DFT results

Task: estimate the DFT-r2SCAN result for Ti4MnBe3 [P4/mmm, No. 123].
Answer: optical reflectivity R at 450 nm 56 %, optical reflectivity R at 550 nm 56 %, optical reflectivity R at 633 nm 54 % and optical reflectivity R at 650 nm 54 %

Task: estimate the DFT-r2SCAN result for BaCa2Mg2Ga2 [R-3m, No. 166].
Answer: optical reflectivity R at 450 nm 47 %, optical reflectivity R at 550 nm 53 %, optical reflectivity R at 633 nm 51 % and optical reflectivity R at 650 nm 51 %